crystal & space group & system & method & remark & calculated photodiode band gap [eV] \\
\hline
Ag$_2$MgGeTe$_4$ & I$\bar{4}$2m & wavelength: 780, thickness: 2000, diameter: 20, bias: 3, gap: HSE06, bands: hse06 & HSE06, with r²SCAN's spin-orbit correction & - & 0.62 \\
forsterite (Mg$_2$SiO$_4$) & Pnma & - & HSE06, without spin-orbit coupling & - & 6.70 \\
Tl2CeCu2Se4 & C2/m & wavelength: 850, thickness: 1500, diameter: 30, bias: 3, gap: HSE06, bands: hse06 & HSE06, with r²SCAN's spin-orbit correction & - & 1.02 \\
Sr$_3$La$_4$O$_9$ & Cc & - & HSE06, with r²SCAN's spin-orbit correction & - & 5.33 \\
clausthalite (PbSe) & - & wavelength: 850, thickness: 600, diameter: 5, bias: 1.2, gap: HSE06, bands: hse06, shift: 0.11 & HSE06, with r²SCAN's spin-orbit correction and a shift set by hand & with an input set by hand & 0.28 \\
SrLa$_2$BeO$_5$ & Pna2$_1$ & - & HSE06, with r²SCAN's spin-orbit correction & - & 5.53 \\
ordered Cd$_{0.8}$Zn$_{0.2}$Se & R3m & - & HSE06, with r²SCAN's spin-orbit correction & - & 1.51 \\
InAsSe & Pnma & - & HSE06, with r²SCAN's spin-orbit correction & - & 1.24 \\
Y3ScS6 & P21/m & - & HSE06, with r²SCAN's spin-orbit correction & - & 1.81 \\
CaBiSe$_2$Br & C2/m & wavelength: 355, thickness: 2000, diameter: 80, bias: 5, gap: HSE06, bands: semilocal, electron mobility: 30 & HSE06, with r²SCAN's spin-orbit correction & with an input set by hand & 1.78 \\
KInTe$_2$ & I4/mcm & - & HSE06, with r²SCAN's spin-orbit correction & - & 1.61 \\
ordered Mg$_{0.5}$Cd$_{0.5}$GeP$_2$ & I$\bar{4}$ & wavelength: 213, thickness: 1200, diameter: 40, bias: 3, gap: HSE06, bands: hse06 & HSE06, with r²SCAN's spin-orbit correction & - & 2.18 \\
Pb$_2$YSbO$_6$ & C2/c & - & HSE06, with r²SCAN's spin-orbit correction & - & 3.64 \\